Calculated properties

PtScLa (space group I4/mmm) | r²SCAN | ρ_calc 8.48 g/cm3 | formation energy with respect to competing phases 30 meV per atom | cohesive energy E_c 5.50 eV per atom | density of states at the Fermi level 0.77 per eV per atom